First-principles data

* B19 NbPt: PBEsol+DMFT maximum long-time d-shell magnetic moment in the paramagnetic phase 0.160 μB, largest equal-time local magnetic moment of any d shell 1.742 μB, quasiparticle mass enhancement 1.124
* CdIrNiPb (space group F-43m): PBEsol+DMFT maximum long-time d-shell magnetic moment in the paramagnetic phase 0.146 μB, largest equal-time local magnetic moment of any d shell 0.931 μB, quasiparticle mass enhancement 1.258
* ZrTiGe2Si2 (space group C2, monoclinic): PBEsol+DMFT maximum long-time d-shell magnetic moment in the paramagnetic phase 0.095 μB, largest equal-time local magnetic moment of any d shell 1.621 μB, quasiparticle mass enhancement 1.063
* L12 TiCo3 (space group Pm-3m, cubic), +0.75% (001) biaxial strain: PBEsol+DMFT maximum long-time d-shell magnetic moment in the paramagnetic phase 0.415 μB, largest equal-time local magnetic moment of any d shell 1.615 μB, quasiparticle mass enhancement 1.697
* MnIr2 (space group Cmmm, orthorhombic), +3.6% uniaxial strain parallel to [010]: PBEsol+DMFT maximum long-time d-shell magnetic moment in the paramagnetic phase 2.780 μB, largest equal-time local magnetic moment of any d shell 3.198 μB
* VTaC (space group R3m, rhombohedral): PBEsol+DMFT maximum long-time d-shell magnetic moment in the paramagnetic phase 0.232 μB, largest equal-time local magnetic moment of any d shell 1.808 μB, quasiparticle mass enhancement 1.168
* RhPt2Cu (space group Pmmm): PBEsol+DMFT maximum long-time d-shell magnetic moment in the paramagnetic phase 0.230 μB, largest equal-time local magnetic moment of any d shell 1.257 μB, quasiparticle mass enhancement 1.133
* SrCo2Al9 (space group P6/mmm): PBEsol+DMFT maximum long-time d-shell magnetic moment in the paramagnetic phase 0.024 μB, largest equal-time local magnetic moment of any d shell 1.284 μB, quasiparticle mass enhancement 1.061
* LiZrPdGa (space group F-43m): PBEsol+DMFT maximum long-time d-shell magnetic moment in the paramagnetic phase 0.000 μB, largest equal-time local magnetic moment of any d shell 0.837 μB
* CoNiAg (space group I4mm, tetragonal): PBEsol+DMFT maximum long-time d-shell magnetic moment in the paramagnetic phase 1.487 μB, largest equal-time local magnetic moment of any d shell 1.809 μB, quasiparticle mass enhancement 5.415
* MgAgAs-type LuNiSb, 12 GPa: PBEsol+DMFT maximum long-time d-shell magnetic moment in the paramagnetic phase 0.000 μB, largest equal-time local magnetic moment of any d shell 0.945 μB
* hexagonal MnCoGe (space group P63/mmc): PBEsol+DMFT maximum long-time d-shell magnetic moment in the paramagnetic phase 3.139 μB, largest equal-time local magnetic moment of any d shell 3.380 μB
* HfZrVN3 (space group P3m1, trigonal): PBEsol+DMFT (remark: not the ground state) maximum long-time d-shell magnetic moment in the paramagnetic phase 1.758 μB, largest equal-time local magnetic moment of any d shell 2.324 μB
* L10 MnPd (space group P4/mmm): PBEsol+DMFT maximum long-time d-shell magnetic moment in the paramagnetic phase 3.969 μB, largest equal-time local magnetic moment of any d shell 4.051 μB
* MnZrO3 (space group R-3): PBEsol+DMFT maximum long-time d-shell magnetic moment in the paramagnetic phase 4.839 μB, largest equal-time local magnetic moment of any d shell 4.855 μB
* Ti2CdC MAX phase: PBEsol+DMFT maximum long-time d-shell magnetic moment in the paramagnetic phase 0.107 μB, largest equal-time local magnetic moment of any d shell 1.575 μB, quasiparticle mass enhancement 1.114
* NiP2O6 (space group C2/m): PBEsol+DMFT maximum long-time d-shell magnetic moment in the paramagnetic phase 1.861 μB, largest equal-time local magnetic moment of any d shell 1.899 μB
* NiSi2P3 (space group Imm2), +3% uniaxial strain along [100]: PBEsol+DMFT maximum long-time d-shell magnetic moment in the paramagnetic phase 0.119 μB, largest equal-time local magnetic moment of any d shell 0.991 μB, quasiparticle mass enhancement 1.291
* FeB2 (space group Pnma, orthorhombic), 5 GPa: PBEsol+DMFT maximum long-time d-shell magnetic moment in the paramagnetic phase 0.039 μB, largest equal-time local magnetic moment of any d shell 1.643 μB
* D019 Mn3Ge, +2.4% (11-20) biaxial strain: PBEsol+DMFT maximum long-time d-shell magnetic moment in the paramagnetic phase 3.312 μB, largest equal-time local magnetic moment of any d shell 3.526 μB
* Rb2PdCuF6 (space group Fm-3m, cubic), cell parameters taken from Rb2PdAgF6: PBEsol+DMFT maximum long-time d-shell magnetic moment in the paramagnetic phase 1.851 μB, largest equal-time local magnetic moment of any d shell 1.887 μB
* MnAl (space group P4/mmm, tetragonal), 5 GPa: PBEsol+DMFT maximum long-time d-shell magnetic moment in the paramagnetic phase 1.860 μB, largest equal-time local magnetic moment of any d shell 2.492 μB, quasiparticle mass enhancement 4.189
* HfPtNiGa (space group F-43m, cubic): PBEsol+DMFT maximum long-time d-shell magnetic moment in the paramagnetic phase 0.116 μB, largest equal-time local magnetic moment of any d shell 0.994 μB, quasiparticle mass enhancement 1.212
* Ti8Mo2NiPt (space group I4/mmm), +0.75% biaxial strain in the (100) plane: PBEsol+DMFT maximum long-time d-shell magnetic moment in the paramagnetic phase 0.192 μB, largest equal-time local magnetic moment of any d shell 1.757 μB, quasiparticle mass enhancement 1.189
* PtNi2Zn (space group I-4m2, tetragonal): PBEsol+DMFT maximum long-time d-shell magnetic moment in the paramagnetic phase 0.356 μB, largest equal-time local magnetic moment of any d shell 1.018 μB, quasiparticle mass enhancement 2.057
* L21 TiCo2Ga: PBEsol+DMFT maximum long-time d-shell magnetic moment in the paramagnetic phase 0.380 μB, largest equal-time local magnetic moment of any d shell 1.577 μB, quasiparticle mass enhancement 1.718
* VPtAl (space group F-43m), on the lattice of TaPtAl: PBEsol+DMFT maximum long-time d-shell magnetic moment in the paramagnetic phase 0.209 μB, largest equal-time local magnetic moment of any d shell 2.048 μB
* TiSnTe6 (space group Pm, monoclinic): PBEsol+DMFT maximum long-time d-shell magnetic moment in the paramagnetic phase 0.060 μB, largest equal-time local magnetic moment of any d shell 1.588 μB, quasiparticle mass enhancement 1.027
* MoOBr2I2 (space group C2/m, monoclinic), +0.75% (001) biaxial strain: PBEsol+DMFT maximum long-time d-shell magnetic moment in the paramagnetic phase 0.191 μB, largest equal-time local magnetic moment of any d shell 1.725 μB, quasiparticle mass enhancement 1.091
* HfZrTiTe6 (space group P3m1, trigonal): PBEsol+DMFT maximum long-time d-shell magnetic moment in the paramagnetic phase 0.058 μB, largest equal-time local magnetic moment of any d shell 1.453 μB, quasiparticle mass enhancement 1.045
* NiAuIn (space group Imma, orthorhombic): PBEsol+DMFT maximum long-time d-shell magnetic moment in the paramagnetic phase 0.072 μB, largest equal-time local magnetic moment of any d shell 0.979 μB, quasiparticle mass enhancement 1.302
* FeHfSb2 (space group P-3m1, trigonal): PBEsol+DMFT maximum long-time d-shell magnetic moment in the paramagnetic phase 0.345 μB, largest equal-time local magnetic moment of any d shell 1.688 μB, quasiparticle mass enhancement 1.344